Simulation summary

Within GGA-PBEsol, an As-on-Se substitution (As_Se) in hexagonal ZnSe (5.56% As doping) is found to have a unit-cell parameter a of 3.973 angstrom, a lattice constant c of 6.536 angstrom, an average distance from the dopant site to its 4 nearest neighbors of 2.379 angstrom and a volume change per atom of -0.141 %. A free-standing 2D crystal of Bi4Sb2Te9 was studied in r²SCAN, where its unit-cell parameter a equals 4.364 angstrom, its lattice parameter b equals 11.58 angstrom and its vertical distance between the top and bottom atoms equals 7.561 angstrom. Within GGA-PBEsol, monoclinic InAl6P7 (space group Cm, monoclinic) is found to have a unit-cell parameter a of 6.769 angstrom, a lattice parameter b of 3.908 angstrom and a lattice constant c of 22.47 angstrom. A Se-on-P substitution (Se_P) in cubic BaPtP (space group P2_13, cubic) (1 out of 16) was studied in DFT-LDA, where its unit-cell parameter a equals 6.469 angstrom, its average distance from the dopant site to its 3 nearest neighbors equals 2.528 angstrom and its volume change per atom equals 0.722 %.